At the HISS level, O-deficient site (V_O) with added Cl close to the a-HfO₂/a-In₂O₃ interface (in the amorphous In₂O₃, 1.3 Å away from interface 1) (remark: one site in one model; a nearby site is lower; a lower state of another sort isn't counted; a lower structure may be missing; not checked against measurements) shows a dissociation energy for release of a free Cl atom, E_F = E_VBM of a-In₂O₃ of -1.31 eV, an energy required to remove the Cl atom to a free atom, with the Fermi level at midgap of amorphous In₂O₃ of 0.17 eV and an energy released on binding a free Cl atom, with the Fermi level at the conduction-band minimum of amorphous In₂O₃ of 1.65 eV.

At the HISS level, an O vacancy with added Cl near the interface of amorphous Al2O3 on bixbyite In2O3(001) (5.2 Å into the amorphous Al2O3 from interface 1) (remark: one site in one model; a nearby site is lower; a lower state of another sort isn't counted; a lower structure may be missing; not checked against measurements) shows a Cl binding energy E_b (vs. free atom, E_F at the bixbyite In₂O₃ VBM, positive = bound) of 0.57 eV and a Cl binding energy relative to the gas-phase atom (positive when bound, E_F midway between the VBM and CBM of bixbyite In₂O₃) of 2.35 eV.

At the HSE level, O-deficient site (V_O) with added Cl close to the a-SiO₂/a-InGaZnO₄ interface (in the amorphous InGaZnO₄, 1.2 Å away from interface 2) (remark: one site in one model; includes a wider rearrangement of the stack; a lower structure may be missing; not checked against measurements) shows a dissociation energy for release of a free Cl atom, E_F = E_VBM of a-InGaZnO₄ of 1.46 eV and an energy required to remove the Cl atom to a free atom, with the Fermi level at midgap of amorphous InGaZnO₄ of 2.77 eV.

At the HSE level, a Si dangling bond (backed by three O) with added Cl near the interface of nitrided SiO2 on Si(001) (in the amorphous SiO₂, 5.9 Å away from interface 1) (remark: one site in one model; the site was built around H, so may be tight; a lower structure may be missing; not checked against measurements) shows a binding energy of Cl relative to a free Cl atom (positive if bound), charge state 0 before and after binding of 3.67 eV, a Cl binding energy with respect to the isolated atom, Fermi energy at the valence-band edge of Si (positive if binding is favourable) of 3.49 eV, a binding energy relative to an isolated Cl atom with the Fermi level at Si midgap (positive = bound) of 3.67 eV and a binding energy E_b with respect to a free Cl atom (E_F at the Si CBM, E_b > 0 if bound) of 3.67 eV.

At the HISS level, an O vacancy with added Cl near the interface of amorphous Al2O3 on amorphous InGaZnO4 (1.5 Å into the amorphous InGaZnO4 from interface 1) (remark: one site in one model; the carrier is trapped on other atoms nearby; not checked against measurements) shows a binding energy of Cl relative to a free Cl atom (positive if bound), charge state +1 before and after binding of 4.13 eV and an energy released on binding a free Cl atom, with the Fermi level at the conduction-band minimum of amorphous InGaZnO₄ of 3.76 eV.

At the r²SCAN level, O-deficient site (V_O) with added Cl close to the a-Al₂O₃/a-In₃GaZn₂O₈ interface (in the amorphous In₃GaZn₂O₈, 0.4 Å away from interface 1) (remark: one site in one model; a lower structure may be missing; not checked against measurements) shows a dissociation energy for release of a free Cl atom, E_F = E_VBM of a-In₃GaZn₂O₈ of 1.60 eV, an energy required to remove the Cl atom to a free atom, with the Fermi level at midgap of amorphous In₃GaZn₂O₈ of 2.19 eV and an energy released on binding a free Cl atom, with the Fermi level at the conduction-band minimum of amorphous In₃GaZn₂O₈ of 2.78 eV.